First-principles data

Crystal	Symmetry	System	Theory	Remark	Result
C2MoU	No. 62	substitutional W impurity at the Mo site (W(Mo)), dopant: W, 25%	hybrid DFT (HSE06)	-	density of states within about 0.4 eV of the Fermi level 0.499 states/eV per atom
C4MoTi2V	No. 160	substitutional Nb impurity at the Ti site (Nb(Ti)) (site 1 of 2), site fraction 1/8	DFT-PBEsol	doubtful: the cells may differ in a second way, such as a distortion that only some of them made, so their differences needn't come from the stated change	density of states within about 0.4 eV of the Fermi level 0.359 states/eV per atom
Ir3Ru	No. 194	substitutional Cr impurity at the Ru site (Cr(Ru)), site fraction 1/6	DFT (r2SCAN)	-	density of states within about 0.4 eV of the Fermi level 1.033 states/eV per atom
beta-Ge2Mo	No. 139	substitutional Sn impurity at the Ge site (Sn(Ge)), site fraction 1/18	HSE12	-	density of states within about 0.4 eV of the Fermi level 0.077 states/eV per atom
CrMn2Pt	No. 123	-	DFT (r2SCAN)	-	density of states within about 0.4 eV of the Fermi level 1.043 states/eV per atom; spin polarisation near the Fermi level 20.78 %; largest spin moment on one atom 3.955 μB
Bi3Ca5	No. 193	substitutional Ge impurity at the Bi site (Ge(Bi)), site fraction 1/12	r2SCAN+SOC	-	density of states within about 0.4 eV of the Fermi level 0.263 states/eV per atom
AuIn5Sc	No. 123	substitutional Al impurity at the In site (Al(In)) (11-fold site), site fraction 1/20	r2SCAN+rVV10	-	density of states within about 0.4 eV of the Fermi level 0.409 states/eV per atom
C14 Laves phase BaNa2	-	substitutional W impurity at the Na site (W(Na)) (site 1 of 2), site fraction 1/24	DFT-PBEsol	-	density of states within about 0.4 eV of the Fermi level 0.917 states/eV per atom
CN2Nb3	No. 155	substitutional Ta impurity at the Nb site (Ta(Nb)) (site 1 of 2), site fraction 1/24	HISS	-	density of states within about 0.4 eV of the Fermi level 0.275 states/eV per atom
AsNb2P	No. 8	-	DFT (LDA)	-	density of states within about 0.4 eV of the Fermi level 0.296 states/eV per atom
NiSr2	No. 2	-	DFT-PBEsol	-	density of states within about 0.4 eV of the Fermi level 0.947 states/eV per atom
HfTa2Te8Zr	No. 164	substitutional S impurity at the Te site (S(Te)) (site 1 of 4), site fraction 1/24	HSE06+D3(BJ)	-	density of states within about 0.4 eV of the Fermi level 0.397 states/eV per atom
Se4Sn3	-	substitutional Ga impurity at the Sn site (Ga(Sn)) (site 1 of 2) in a sheet, site fraction 1/12	hybrid DFT (HSE06)	doubtful: the cells may differ in a second way, such as a distortion that only some of them made, so their differences needn't come from the stated change	density of states within about 0.4 eV of the Fermi level 0.162 states/eV per atom
MoTa2W4	No. 166	-	hybrid DFT (HSE06)	-	density of states within about 0.4 eV of the Fermi level 0.315 states/eV per atom
HfSeTe3Zr	No. 8	substitutional Sb impurity at the Te site (Sb(Te)) (site 2 of 3), site fraction 1/18	r2SCAN+D3(BJ)	-	density of states within about 0.4 eV of the Fermi level 0.190 states/eV per atom
As2Mg4P2Pb	No. 123	neutral native Pb interstitial (Pb(i)), 36 atoms per supercell	DFT (LDA)	-	density of states within about 0.4 eV of the Fermi level 0.413 states/eV per atom